DFT results

Q: What does r2SCAN give for La$_2$Ni$_3$IrAs$_4$ in P-4m2?
A: The electronic density of states at the Fermi level N(E$_F$) is 0.35 per eV per atom.

Q: What does r2SCAN give for Y5BiS4 in C2/m?
A: The electronic density of states at the Fermi level N(E$_F$) is 0.45 per eV per atom.